First-principles data

r²SCAN+rVV10 run on monoclinic Fe2 Pd1 S4 in #14 finished: largest atomic moment = 2.94 μB, magnetisation = 0.00 T, lead of parallel spins over the best other order = -350 meV per magnetic atom
DFT (r2SCAN) run on orthorhombic Cd1 Ga4 O8 Sr1 in #44 finished: shear modulus = 39 GPa, Young's modulus = 104 GPa
DFT (r2SCAN) run on SrTcO3 in C2/m finished: net moment = 0.00 μB/atom
DFT (r2SCAN) run on K4CdSbAs in R3m finished: energy of formation = -0.55 eV/atom
DFT (r2SCAN) run on monoclinic O5 W3 in #4 finished: volume = 11.3 Å³/atom
r²SCAN+rVV10 run on triclinic Cu2 O4 Ta1 in #2 finished: net moment = 0.00 μB/atom
r²SCAN+U run on triclinic Ga1 In1 Ni2 O5 in #2 finished: net moment = 0.00 μB/atom
DFT (r2SCAN) run on orthorhombic N5 Nb2 Sr1 Ti1 in #38 finished: calculated band gap = 0.00 eV